| crystal | symmetry | case | theory | phonon thermal conductivity along the c axis at 150 K from r2SCAN Boltzmann transport calculations [W/(m K)] |
|---|---|---|---|---|
| Ag3 Li1 O6 Si2 | Pca2$_1$ | temperature: 150 | r2SCAN+rVV10 | 1.37 |